Crystal & Symmetry & System & Method & Remark & Highest optical phonon frequency at Γ [cm^-1] \\
\hline
AgSn2 & Fm-3m & - & DFT-PBEsol & without LO-TO splitting & 120 \\
lithium tantalum oxide (Li$_{7}$TaO$_{6}$) & R3, rhombohedral & +2.4% biaxial strain in the (0001) plane & DFT-PBEsol & without LO-TO splitting & 723 \\